Computed values

(001) orthorhombic SrHN surface [Cmcm], film thickness 13.6 Å | GGA-PBEsol | ionisation energy: 2.65 eV
RuCuAl6 [P2/m], neutral Ru vacancy, 32-atom cell | HSE | electronic DOS in a window of about ±0.4 eV centered on the Fermi energy: 0.325 states/eV per atom